Computed values

hexagonal AsAuC<sub>2</sub>Zr<sub>4</sub> (space group #187), substitutional Mo on the Zr site (site 2 of 2), 1 in every 16 substituted by DFT-HSE06 => density of states within about 0.4 eV of the Fermi level 0.403 states/eV per atom
trigonal Al<sub>8</sub>Hf<sub>3</sub>Sc (space group #156), substitutional Pb on the Al site (site 3 of 4), 1 in every 24 substituted by DFT-HSE06 => density of states within about 0.4 eV of the Fermi level 0.301 states/eV per atom
tetragonal Pb<sub>2</sub>Ru (space group #140) by r2SCAN+rVV10 => density of states within about 0.4 eV of the Fermi level 0.796 states/eV per atom
hexagonal Ge<sub>3</sub>Ti<sub>5</sub> (space group #193) by DFT (LDA) => density of states within about 0.4 eV of the Fermi level 0.790 states/eV per atom
ZrTaIr6 (space group P4/mmm), neutral Ir-on-Zr antisite, 32-atom cell by DFT-PBEsol => density of states within about 0.4 eV of the Fermi level 0.625 states/eV per atom
orthorhombic Ca<sub>5</sub>Hg<sub>3</sub> (space group #69) by DFT-PBEsol => density of states within about 0.4 eV of the Fermi level 0.892 states/eV per atom
tetragonal Al<sub>2</sub>Ti (space group #141) by optB88-vdW => density of states within about 0.4 eV of the Fermi level 0.463 states/eV per atom
hexagonal In<sub>2</sub>Pt<sub>3</sub> (space group #194), substitutional Sr on the In site (site 1 of 3), 1 in every 16 substituted by DFT-PBEsol => density of states within about 0.4 eV of the Fermi level 0.257 states/eV per atom
orthorhombic SZr<sub>3</sub> (space group #63), substitutional Br on the S site, 1 in every 6 substituted by DFT (LDA) => density of states within about 0.4 eV of the Fermi level 0.754 states/eV per atom
BaCa2LaNi (space group P4/mmm) by r2SCAN-L => density of states within about 0.4 eV of the Fermi level 0.959 states/eV per atom
orthorhombic CoHfSi (space group #62), substitutional Nb on the Hf site, 1 in every 8 substituted by DFT-r2SCAN => density of states within about 0.4 eV of the Fermi level 0.621 states/eV per atom
Pt2In3 (space group P-3m1), Y substituting for In (11-fold site), 1 in 18 by DFT-r2SCAN => density of states within about 0.4 eV of the Fermi level 0.247 states/eV per atom